Calculated properties

## CoW₂NbB₃(170) [Cmcm, orthorhombic]
r2SCAN meta-GGA results
work function: 4.36 eV

## InCoLaO₅ [Pmmm, orthorhombic]
r2SCAN+U results
remark: the magnetic order is undecided
net magnetic moment: 0.00 μB/atom